First-principles data

glassy InGaZnO4, Ga atom (bonded to 5 O; 3.71 Å from the defect) at interstitial H (charge -1; as H on metal; nearest metals Zn at 1.7 Å, Zn at 1.7 Å, In at 2.6 Å, Ga at 3.3 Å and Zn at 3.3 Å) by r2SCAN (remark: not checked against measurements; a learned potential made the glass; usually not the lowest form at this charge; without the cell's charged background, about 0.2 eV higher per unit of positive charge; with the core hole its sign may differ) → Ga 1s binding energy shift without final-state effects, relative to the Ga average in the defect-free film -0.68 eV, Ga 1s BE shift (initial state only, same atom, defective minus pristine) 0.00 eV